DFT results

| crystal | space group | system | functional | remark | result |
|---|---|---|---|---|---|
| silicon-alloyed rutile TiO$_{2}$ containing 1 Si in place of Ti per 8 formula units | - | fully strained epitaxial (101) film on SnO$_{2}$, P1 phase | DD-PBE0 on r2SCAN+rVV10 geometries | not checked against measurements | computed band gap 3.61 eV |
| monoclinic HfO$_{2}$ | - | interstitial iron atom, charge 0, spin 1, about C1 symmetry, nucleus: O with 1 Fe at 2.02 Å and 3 Hf at 2.11 to 2.17 Å, 2.02 Å from the atom with the most spin | PBEsol on HSE06 geometries | - | isotropic ¹⁷O hyperfine coupling a -8.49 MHz; axial ¹⁷O hyperfine coupling b (A∥ = a + 2b) -3.45 MHz; quadrupole coupling eQVzz/h of ¹⁷O -2.05 MHz; net spin on the atom (in its Voronoi cell) 0.032 electrons |
| (101) surface of α-cristobalite SiO$_{2}$ with a single-silanol density of 4.9 nm⁻² | - | C atom (in C6H17HfN2O2; bonded to 3 H and N; one of 2 alike) of the adsorbed product of the step O-Hf(NEtMe)3* + H2O2 → O-Hf(NEtMe)2(OOH)* + HNEtMe (earlier: Hf(NEtMe)4 binds at O-H and loses NEtMe as HNEtMe), surface concentration Γ = 0.61 nm⁻² | HSE06 ΔSCF on r2SCAN+rVV10 geometries | not checked against measurements; the product may have lower forms | core-level C 1s binding-energy shift (relative to C bonded to 3 H and N in gaseous Hf(NEtMe)4) -0.12 eV |
| the gas-phase dissociation SnF(NH2)⁻ → SnF + NH2⁻ | - | - | ωB97M-V//ωB97X-D3(BJ) | not checked against measurements | dissociation energy at 0 K 3.20 eV |
| polar Pca2₁ HfO$_{2}$ containing Ca on 3.12% of cation sites together with compensating O-site vacancies on 1.56% of O sites | - | no applied stress, Hf$_{31}$CaO$_{63}$ quasirandom supercell (one configuration), homogeneous reversal via polar-spacer layer interchange | r2SCAN+rVV10 | this method missed its lab check; another path to the same state is lower; real films switch at far lower fields | intrinsic coercive field from the path's steepest slope (forward) 18.0 MV/cm; intrinsic coercive field from the path's steepest slope (backward) 16.2 MV/cm |
| Ru surface vacancy on CsCl-structured RuSi(211) with mixed Ru–Si termination | - | surface reconstruction not considered | r2SCAN + transition-state theory with r2SCAN vibrations | this method missed its lab check on pure metals' adatoms; a lower path may exist; may include the magnetism of the slab's underside; uses lower magnetic states in which it wasn't relaxed; this ideal face wouldn't be stable in equilibrium; an unusually large prefactor, for which the harmonic approximation is untested | log10 of the defect's own diffusion coefficient in cm²/s at 300 °C (across [01-1]) -27.3 |
| NH$_{2}$* → NH* + H* step on an Ru(0001) surface pre-dosed with 5.9 NH per nm² | - | slab cell with a surface area of 1.02 nm² | r2SCAN+rVV10//rev-vdW-DF2 | the same calculation in rev-vdW-DF2 missed its lab check on clean surfaces' barriers; counts from the reactant's rearranged layer | reverse activation barrier from the separately adsorbed products 1.25 eV; energy of the transition state less that on the clean surface, both relative to the gas 0.50 eV |
| ScAl$_{7}$N$_{8}$ | #8 | chlorine-for-nitrogen substitution, ordered compound, not a random alloy, Wyckoff site 2a, 4 × Al at d$_{avg}$ = 1.94 Å, Δμ$_{i}$ = 0 for every element i (relative to the pure element) | rev-vdW-DF2 with HSE06 band edges | not converged with the cell's size; not checked against measurements | formation energy with Fermi level in mid gap 2.25 eV; most stable charge with Fermi level in mid gap 2 e |
| BAs | #216 | (111) ISF, ε$_{⊥}$ = −3% (tension positive), energies as enthalpies at the resulting constant normal stress | PBEsol on r2SCAN geometries | not checked against measurements | fault energy 86.2 mJ/m² |
| isolated neutral Ne–Ne diatomic system | - | lowest unrestricted SCF solution located | scalar-relativistic r2SCAN | - | net number of unpaired spins (1.5 Å apart) 0.00; net number of unpaired spins (1.6 Å apart) 0.00; net number of unpaired spins (1.8 Å apart) 0.00; net number of unpaired spins (2 Å apart) 0.00; net number of unpaired spins (2.2 Å apart) 0.00; net number of unpaired spins (2.4 Å apart) 0.00 |
| amorphous indium gallium zinc oxide with an atomic ratio of In:Ga:Zn = 3:1:2 | - | O atom (bonded to 1 Ga and 3 Zn at 1.88 to 2.10 Å), melt-quench model no. 4, without defects | LAK on r2SCAN geometries | such values missed their lab check; a learned potential made the glass; the sign means little, as η is near 1 | quadrupole coupling C_Q of ¹⁷O 3.05 MHz |
| reduced-density amorphous InGaZnO$_{4}$ (ρ = 5.24 g cm⁻³) | - | O atom (bonded to 1 In and 2 Ga; 3.71 Å from the defect) at interstitial H (charge +1; as a hydroxyl; nearest metals Zn at 2.5 Å, In at 2.7 Å, Ga at 3.2 Å, Ga at 3.4 Å and Zn at 3.5 Å) | LAK on r2SCAN geometries | such values missed their lab check; a learned potential made the glass | quadrupole coupling C_Q of ¹⁷O 4.41 MHz |
| gas-phase dissociative ionization e⁻ + LaMe3 → LaMe2⁺ + CH3 + 2 e⁻ | - | - | ωB97M-V//ωB97X-D3(BJ) | not checked against measurements | thermochemical threshold energy at 0 K 7.93 eV |
| surface reaction CoCl(ads) → Co(ads) + Cl(ads) on Co/Si-terminated CoSi(100) | - | - | r2SCAN+rVV10//rev-vdW-DF2 | this method puts whole depositions too far uphill; the energy of spin polarization is rev-vdW-DF2's; the slab's lower magnetic state isn't used | reaction energy (each species adsorbed separately) 0.90 eV |
| gaseous SiMe3(NCO) | - | name: (isocyanato)trimethylsilane | ωB97M-V//ωB97X-D3(BJ) | - | C 2p share of the orbital emptied by vertical ionization 35 %; N 2p share of the orbital emptied by vertical ionization 34 %; O 2p share of the orbital emptied by vertical ionization 20 %; Si 3p share of the orbital emptied by vertical ionization 4 %; root-mean-square radius of the orbital emptied by vertical ionization 2.2 Å |
| gaseous Ru3(CO)12 in the saturated vapor over solid Ru3(CO)12 | - | molecular solid, space group: P21/c, formula units per primitive cell: 4 | PBE0-D4//rev-vdW-DF2 | the same calculation in rev-vdW-DF2 missed its lab check on differences between like compounds; melting and decomposition are ignored; this method overstates metal-organics' vapor pressures, on average over tenfold | mole fraction (at the temperature where the vapor pressure is 1 Torr) 1 |